[ωB97X-D3(BJ)] gaseous Mo(CO)5(SMe2)⁺, doublet, cation of: pentacarbonyl(dimethyl sulfide)molybdenum: distance from the Mo centre to the nearest ligand C atom = 2.082 Å, largest Mo–C separation between centre and ligand = 2.120 Å, distance between the molybdenum and sulfur atoms = 2.467 Å, minimum C-Mo-C angle = 86 °, maximum C-Mo-C angle = 179 °, C-Mo-S bond angle (min.) = 89 °